Simulation summary

| Formula | Symmetry | Case | Functional | Remark | Result | measured |
|---|---|---|---|---|---|---|
| BiZnBaSb | I4/mmm, No. 139 | (100) facet, 11.3 Å thick film | HISS | - | workfunction 3.86 eV | - |
| LaY2Fe8Ni | R3m | - | MACE-MPA-0 (machine-learned potential) | - | bulk elastic modulus 108 GPa | - |
| GaAgP₂Se₆ | P3̄1c, No. 163 | sheet, number of layers: 2 | LDA | - | calculated VBM–CBM gap 0.69 eV | bulk GaAgP2Se6 (β, trigonal): band gap = 1.91 eV |
| GeSiO4 | P21/c | neutral O vacancy (next to 1 Ge and 2 Si), 36-atom cell, from the pure elements | PBEsol | - | formation energy E_f 5.37 eV | - |
| Cd₈O₅SeTe₂ | Pmm2, No. 25 | - | PBEsol | - | heat of formation -0.70 eV/atom | - |
| GaCsSe₂ | C2/c, No. 15 | Bi replacing Se (Bi_{Se}), 1 of 16 replaced | SOGGA11 | - | total spin magnetic moment of the cell 1 μB; largest local spin magnetic moment μ_spin 0.338 μB | - |
| Ir₂SrSi₂ | I4/mmm, No. 139 | (100) facet, 8.2 Å thick film | r2SCAN | - | average nearest-neighbour interatomic distance 2.489 Å; separation of the film's two opposite outermost atomic planes 7.028 Å; minimum atomic pair distance r_min 2.270 Å | - |
| ZnMgGe₃O₈ | Cm, No. 8 | neutral interstitial H (Hᵢ), pure-element reservoirs, 26-atom supercell | r²SCAN+rVV10 | - | formation energy E_f 2.07 eV | - |
| Zn8AlGa | C2/m | - | PET-OMAD-S (machine-learned potential) | - | heat of formation 0.02 eV/atom | - |
| Co₃VZr₂ | P6₃/mmc, No. 194 | - | SevenNet-l3i5 (machine-learned potential) | - | elastic stiffness c44 24.75 GPa; Poisson's ratio (Hill) 0.381; polycrystalline longitudinal elastic wave velocity vl 5.284 km s⁻¹; transverse elastic wave velocity in the polycrystal 2.315 km s⁻¹; Debye temperature from elastic constants 320.2 K | - |
| Nb₃MgO₈ | Cm, No. 8 | Cl replacing O (Cl_{O}) (site 2 of 8), 6.25% Cl-doped | PBEsol | - | density of states within about 0.4 eV of the Fermi energy 0.415 states/eV per atom | - |
| TaMg₂N₃ | Cmc2₁, No. 36 | (100) facet, 10.1 Å thick film | PBEsol | - | electron affinity (EA) 2.08 eV | - |
| Al₂PdLa₂ | C2/m, No. 12 | Ni replacing Al (Ni_{Al}) (4-fold site), 1 of 12 replaced | HSE06 | - | density of states within about 0.4 eV of the Fermi energy 0.615 states/eV per atom | - |
| Ag₇Pd₅ | C2/m, No. 12 | (100) facet, 12.9 Å thick film | r2SCAN | - | average nearest-neighbour interatomic distance 2.792 Å; separation of the film's two opposite outermost atomic planes 11.35 Å; minimum atomic pair distance r_min 2.744 Å | - |
| Al₂Cu₃ | R3̄m, No. 166 | - | r2SCAN | - | unit-cell edge length a 2.705 Å; unit-cell parameter c 30.99 Å; theoretical density 6.205 g/cm3; average nearest-neighbour interatomic distance 2.535 Å; minimum atomic pair distance r_min 2.526 Å | Al2Cu3 (δ): density = 6.25 g/cm³ |
| Sn₂Au₂CuAg | Cmme, No. 67 | (010) facet, 6.6 Å thick film | HSEsol | doubtful | density of states within about 0.2 eV of the Fermi energy 0.243 states/eV per atom | - |